DFT results

r2SCAN+rVV10 predicts that SrLa5As6 (C2/m) has a wavelength (dip in reflectance) of 420 nm and a reflectance (dip in reflectance) of 27 %.